Task: estimate the r2SCAN+D3(BJ) result for Te2O2SeS [Pm] (+1% biaxial strain in the (001) plane).
Answer: electron effective mass 0.27 m_e

Task: estimate the DFT (LDA) result for P2S3 [P21/c].
Answer: electron effective mass 1.06 m_e

Task: estimate the DFT-PBEsol result for PbAu2SiSe4 [I222, orthorhombic] (on the lattice of BaAu2SiSe4) (remark: doubtful: the gap is so narrow that the bands may be inverted).
Answer: electron effective mass 0.27 m_e

Q: What does hybrid DFT (HSE06) give for Na2CdBr4 [Cmmm, orthorhombic]?
A: The electron effective mass is 0.37 m_e.

Task: estimate the hybrid DFT (HSE06) result for Sr2CuGaO3S [P4/nmm, tetragonal] (+3.6% shear strain between [001] and [110]).
Answer: electron effective mass 0.30 m_e

Q: What does r2SCAN+D3(BJ) give for HgSe [Pnma, orthorhombic]?
A: The electron effective mass is 0.28 m_e.
As measured, HgSe (zinc blende, F-43m) has an electron mass of 0.03 m_e.

Task: estimate the r2SCAN+D3(BJ) result for SiCl3At [Pmn21, orthorhombic] (on the lattice of SiBr3At).
Answer: electron effective mass 0.89 m_e

Task: estimate the DFT (LDA) result for In3Sc2N5 [C2/m] (+2% uniaxial strain along [001]).
Answer: electron effective mass 0.17 m_e